Computed values

Within r2SCAN+rVV10 with HSE06 band edges, interstitial Te in beta-TeO2 (Pbca) (remark: further charges may be stable) is found to have a transition level above valence band (+4/+2) of 0.98 eV, a transition level below conduction band (+4/+2) of 2.32 eV, a transition level above valence band (+2/0) of 2.08 eV and a transition level below conduction band (+2/0) of 1.22 eV.

A S vacancy (VS) in ordered HgSe₀.₂₅S₀.₇₅ (Pmn2₁) (Wyckoff position 4b at (0.25, 0.33, 0.11), most favourable chemical potential limit for the defect) was studied in r2SCAN+rVV10 with HSE06 band edges (remark: further charges may be stable), where its formation energy with Fermi level in mid gap equals 0.05 eV.

The (101) facet of ZnGa₂SiAs₄ (I4̄2m) (outermost layer half a layer of Zn, subsurface As) was studied in r²SCAN, where its surface energy equals 0.95 J/m².

Within r²SCAN, the (100) facet of SrCo₂GeN (Cmcm) (outermost layer SrCo₂GeN, subsurface SrCo₂GeN) is found to have a work function of 3.71 eV.

Within r2SCAN+rVV10 with HSE06 band edges, a Cd vacancy (VCd) in Cd₄TeSeS₂ (I4̄2m) is found to have a unpaired electrons (charge +2) of 0.00, a unpaired electrons (charge 0) of 0.00, a unpaired electrons (charge -1) of 1 and a unpaired electrons (charge -2) of 0.00.

Within HSE, the (101̄) facet of BaSr₅O₆ (C2/m) (outermost layer BaSr₅O₆, subsurface BaSr₅O₆, from the bulk band edges) is found to have an ionization potential of 4.42 eV.

Within r2SCAN with HSE06 band edges, Sb on the Ge site (SbGe) in Y₃CuGeS₇ (P6₃) (at the defect's most favorable μ limit) is found to have a formation energy with Fermi level in mid gap of 1.29 eV.

K migration by the interstitial mechanism in AlN (wurtzite, charge +1) was studied in CCSD(T) embedded in RPA+ (remark: r2SCAN's barrier changed by +0.34 eV from the smaller supercell to the larger, so it may not be converged in the cell's size; r2SCAN's value in the smaller cell, where this and the later corrections are taken, differs from the larger cell's by 0.35 eV; this method missed its lab check), where its migration barrier (within the (0 0 1) plane) equals 1.01 eV.

Within HSE, Sn on the Si site (SnSi) in β-silicon nitride (P6₃/m) is found to have a transition level above valence band (0/-2) of 4.28 eV and a transition level below conduction band (0/-2) of 1.50 eV.

Within r²SCAN, the (100) facet of ZrNi₂ (Fd3̄m) (outermost layer half a layer of Zr, subsurface 2 Ni) is found to have a work function of 3.89 eV.

Within r²SCAN, the (100) facet of Hf₂Ta₂C₃ (C2/m) (outermost layer half a layer of C, subsurface Hf) is found to have a work function of 5.17 eV.

Within r2SCAN+rVV10, the (111) facet of B1 thorium monoarsenide (outermost layer half a layer of As, subsurface Th) is found to have a work function of 4.56 eV.

Br on the Se site (BrSe) in copper selenophosphate (I4̄2m) was studied in r2SCAN with HSE06 band edges (remark: further charges may be stable), where its unpaired electrons (charge 0) equals 1 and its unpaired electrons (charge -1) equals 0.00.

Within r2SCAN with HSE06 band edges, a Cu self-interstitial (Cuᵢ) in Na₂Cu₄S₃ (C2/m) (remark: further charges may be stable) is found to have a transition level above valence band (+1/-1) of 0.69 eV and a transition level below conduction band (+1/-1) of 0.09 eV.

An interstitial H atom (Hᵢ) in orthorhombic silicon diphosphide (Pbam) (at the defect's most favorable μ limit) was studied in r2SCAN+rVV10 with HSE06 band edges, where its formation energy with Fermi level at valence band top (charge +1) equals 0.20 eV, its formation energy with Fermi level at valence band top (charge 0) equals 1.69 eV and its formation energy with Fermi level at valence band top (charge -1) equals 2.98 eV.

Within r²SCAN, the (010) facet of Na₂Cu₂ZrS₄ (C2/m) (outermost layer Na₂Cu₂ZrS₄, subsurface Na₂Cu₂ZrS₄) is found to have a surface energy of 0.68 J/m².